Calculations on trigonal TiWS3Se in P3m1 with rVV10 (remark: without LO-TO splitting) yield a highest zone-center phonon of 389 cm⁻¹. Calculations on monoclinic C2H6Cl2SO in P21 (at 6 GPa) with r2SCAN+D3(BJ) (remark: without LO-TO splitting) yield a highest zone-center phonon of 3242 cm⁻¹. With ADP (force field), we obtain for hcp Cu (+4.5% biaxial strain in the (0001) plane, other dimensions held) (remark: without LO-TO splitting) a highest zone-center phonon of 229 cm⁻¹. Calculations on orthorhombic BaYLiTe3 in Cmcm with PET-OMAD-S (machine-learned potential) (remark: without LO-TO splitting) yield a highest zone-center phonon of 344 cm⁻¹.